Simulation summary

* gamma-SnF2 in P41212: r2SCAN with independent particles and HSE06's gap, at 589 nm birefringence at 589 nm (if below the direct band gap) 0.035, refractive index n at 589 nm (below the direct band gap) 1.86